DFT results

| compound | space group | system | method | remark | result |
|---|---|---|---|---|---|
| C | Fd-3m, No. 227 | Mg at a substitutional site complexed with B at a substitutional site, q = 0, S = 1/2, approximate Cs symmetry | DD-PBE0 on HSE06 geometries | - | total spin population on the B atoms 0.00 electrons; total spin population on the C atoms 0.94 electrons; total spin population on the Mg atoms 0.06 electrons |
| h-BN | - | N antisite on the B site complexed with C incorporated on the B sublattice, charge state 0, total spin S = 1/2, near-C1 symmetry, experimental lattice constants | PBEsol on HSE06 geometries | - | total spin population on the B atoms 0.17 electrons; total spin population on the C atoms 0.04 electrons; total spin population on the N atoms 0.79 electrons |
| zircon-type HfSiO4 | - | P incorporated on the Si sublattice complexed with B incorporated on the Si sublattice, q = -1, S = 1/2, approximately C1 symmetry | PBEsol on HSE06 geometries | this charge is never the stable one | total spin population on the B atoms 0.00 electrons; total spin population on the Hf atoms 0.07 electrons; total spin population on the O atoms 0.48 electrons; total spin population on the P atoms 0.44 electrons; total spin population on the Si atoms 0.01 electrons |
| 4H-SiC | - | F incorporated on the C sublattice complexed with B incorporated on the Si sublattice, 4H crystal, complex on hexagonal (h) silicon and cubic (k) carbon sites, Q = +1, electron spin 1/2, roughly C1 geometry | DD-PBE0 on HSE06 geometries | this charge is never the stable one | total spin population on the B atoms 0.05 electrons; total spin population on the C atoms 0.19 electrons; total spin population on the F atoms 0.10 electrons; total spin population on the Si atoms 0.66 electrons |
| GaN | - | Fe incorporated on the Ga sublattice complexed with B incorporated on the Ga sublattice, q = 0, S = 5/2, approximately C1 symmetry | DD-PBE0 on HSE06 geometries | - | total spin population on the B atoms 0.01 electrons; total spin population on the Fe atoms 4.07 electrons; total spin population on the Ga atoms 0.11 electrons; total spin population on the N atoms 0.81 electrons |